α-SrSi$_2$, gallium replacing silicon ($\mathrm{Ga_{Si}}$), 1 out of 16
functional: r2SCAN
unit-cell parameter a: 6.551 Å
mean dopant–neighbour distance over the 3 closest atoms: 2.449 Å
change in average atomic volume: 0.364 %

body-centered cubic Mo
functional: PBE
unit-cell parameter a: 3.159 Å
experiment: a = 3.147 Å (bcc, high-purity compact metal)

In$_4$PAs$_2$Sb (space group R3m), tellurium replacing antimony ($\mathrm{Te_{Sb}}$), 1 out of 4
functional: r2SCAN
unit-cell parameter a: 4.386 Å
unit-cell parameter c: 42.84 Å
mean dopant–neighbour distance over the 4 closest atoms: 2.901 Å
change in average atomic volume: 1.047 %

rock-salt HfC
functional: LDA
unit-cell parameter a: 4.579 Å
experiment: a = 4.65 Å (fcc)

scandium gallium nitride Sc$_3$GaN$_4$ (space group C2/m)
functional: r2SCAN
unit-cell parameter a: 10.37 Å
b lattice parameter: 3.143 Å
unit-cell parameter c: 5.470 Å
density: 4.914 g/cc
avg. NN distance r$_{NN}$: 2.198 Å
mean separation ⟨d⟩ between gallium and its 6 closest neighbors: 2.201 Å

Ti3Co4Al5 (space group Pm)
functional: PBEsol
unit-cell parameter a: 5.407 Å
b lattice parameter: 3.619 Å
unit-cell parameter c: 8.533 Å
density: 5.388 g/cc
avg. NN distance r$_{NN}$: 2.513 Å
conventional-cell β: 108.4 °

SnGe (space group F-43m), As substituting for Ge, 6.25% As
functional: PBE
unit-cell parameter a: 6.224 Å
mean dopant–neighbour distance over the 4 closest atoms: 2.744 Å
change in average atomic volume: 0.897 %

TiRu$_2$Cu intermetallic (space group P4/mmm)
functional: PBEsol
unit-cell parameter a: 3.063 Å
unit-cell parameter c: 5.683 Å
density: 9.764 g/cc
avg. NN distance r$_{NN}$: 2.578 Å
shortest interatomic distance d$_{min}$: 2.566 Å

rhombohedral GeTe, at a (0001) biaxial strain of +1%
functional: PBEsol
unit-cell parameter a: 4.197 Å
unit-cell parameter c: 10.33 Å
experiment: unstrained GeTe (rhombohedral, R3m): a = 4.156, c = 10.663 Å (hexagonal axes)

Ni$_3$Fe intermetallic (space group I4/mmm)
functional: PBE
unit-cell parameter a: 3.541 Å
unit-cell parameter c: 7.080 Å

hafnium zirconium sulfide HfZrS$_4$ (space group C2/m)
functional: r²SCAN+D3(BJ)
unit-cell parameter a: 13.29 Å
b lattice parameter: 3.645 Å
unit-cell parameter c: 6.313 Å
density: 4.908 g/cc
avg. NN distance r$_{NN}$: 2.539 Å
conventional-cell β: 118.3 °

HfTiMo2Si4 (space group Pmm2), Ge substituting for Si (next to 2 Hf, 3 Mo, 6 Si and 1 Ti), 6.25% Ge
functional: PBE
unit-cell parameter a: 3.038 Å
b lattice parameter: 7.898 Å
unit-cell parameter c: 5.268 Å
mean dopant–neighbour distance over the 12 closest atoms: 2.871 Å
change in average atomic volume: 0.507 %

Mo4Se5Te3 (space group P3m1), S substituting for Se (site 2 of 5), 1 in 15
functional: PBE+D3(BJ)
unit-cell parameter a: 3.352 Å
unit-cell parameter c: 26.09 Å
mean dopant–neighbour distance over the 3 closest atoms: 2.405 Å
change in average atomic volume: -0.524 %

Janus PtSSe (space group P3m1)
functional: PBE+D3(BJ)
unit-cell parameter a: 3.677 Å
unit-cell parameter c: 4.705 Å
density: 9.225 g/cc
avg. NN distance r$_{NN}$: 2.450 Å
average spacing between adjacent layers: 4.705 Å

barium sodium phosphide BaNaP$_6$ (space group Cm)
functional: PBE
unit-cell parameter a: 9.553 Å
b lattice parameter: 7.081 Å
unit-cell parameter c: 6.135 Å

beryllium nickel silicide Be$_4$NiSi (space group F$\bar{4}$3m), germanium replacing silicon ($\mathrm{Ge_{Si}}$), 1 out of 8
functional: PBEsol
unit-cell parameter a: 5.953 Å
mean dopant–neighbour distance over the 16 closest atoms: 2.536 Å
change in average atomic volume: 0.955 %